Calculated properties

ordered Zn0.2Mg0.8Se0.4Te0.6 (C2/m) | r²SCAN | formation energy: -0.98 eV/atom
Ge5Si2 (R3m), at 6 GPa | GFN1-xTB (tight binding) | volume: 22.1 Å³/atom
ordered AlP0.2As0.8 (Imm2) | GGA-PBEsol | volume: 22.4 Å³/atom
FeRh2In intermetallic (Fm-3m) | GGA-PBEsol | lattice constant a: 6.165 Å | density: 10.67 g/cm³ | mean distance to the nearest neighbour: 2.669 Å